Calculated properties

[HSE06] LaNiBi (space group P63/mmc, hexagonal): density of states within about 0.2 eV of the Fermi level = 0.325 states/eV per atom, shear modulus (Hill average) = 28.78 GPa, Young's modulus (Hill average) = 76.95 GPa, elastic constant C11 = 127.3 GPa, elastic constant C12 = 89.99 GPa, elastic constant C13 = 49.97 GPa
[rVV10] AgGa2Ge (space group P4/mmm): density of states within about 0.2 eV of the Fermi level = 0.360 states/eV per atom
[rSCAN] TiTaW2Mo4 (space group P4/mmm, tetragonal): density of states within about 0.2 eV of the Fermi level = 0.553 states/eV per atom
[WC] CsIn2 (space group Imma): density of states within about 0.2 eV of the Fermi level = 0.802 states/eV per atom
[PBEsol] YPd2AlGa2 (space group P-3m1, trigonal): density of states within about 0.2 eV of the Fermi level = 0.478 states/eV per atom, shear modulus (Hill average) = 38.57 GPa, Young's modulus (Hill average) = 103.4 GPa, elastic constant C11 = 204.4 GPa, elastic constant C12 = 94.08 GPa, elastic constant C13 = 71.93 GPa
[r2SCAN+SOC] RhRu3 (space group P63/mmc, hexagonal) (remark: doubtful): density of states within about 0.2 eV of the Fermi level = 0.923 states/eV per atom
[WC] Hf2NbCN2 (space group I4mm, tetragonal): density of states within about 0.2 eV of the Fermi level = 0.299 states/eV per atom
[LDA] TiS2 (space group P42/mnm, tetragonal): density of states within about 0.2 eV of the Fermi level = 0.159 states/eV per atom